DFT results

Within r²SCAN+rVV10, B4AsP3(120) (Pmn2_1) is found to have a surface energy of 1.78 J/m².

Bi2CdZnO4Cl2 (Pm) was studied in hybrid DFT (HSE06), where its theoretical band gap equals 4.25 eV.

Within DFT (r2SCAN), CsOs12Si10As2 (P4/mmm) is found to have a volume of 15.1 Å³ per atom.

Within r²SCAN+rVV10, K2CuVTe4 (Fddd) is found to have a shear modulus of 7 GPa and a Young's modulus of 18 GPa.